Simulation summary

C<sub>17</sub>H<sub>16</sub>N<sub>4</sub>O<sub>2</sub> in P-1, no. 2 by r2SCAN+rVV10 → C 2p orbital occupancy per atom 2.7, C 2p-band center vs. VBM (occupied states) -4.57 eV, H 1s orbital occupancy per atom 0.7, H 1s-band center vs. VBM (occupied states) -5.47 eV, O 2p orbital occupancy per atom 4.1, O 2p-band center vs. VBM (occupied states) -4.49 eV
MnIr4Al3 in Pmmm by r2SCAN meta-GGA → Mn 3d orbital occupancy per atom 5.5, DOS-weighted average of E − E<sub>F</sub> over occupied Mn 3d states -3.03 eV, Ir 5d orbital occupancy per atom 8.2, DOS-weighted average of E − E<sub>F</sub> over occupied Ir 5d states -3.61 eV, Al 3p orbital occupancy per atom 2.2, DOS-weighted average of E − E<sub>F</sub> over occupied Al 3p states -5.12 eV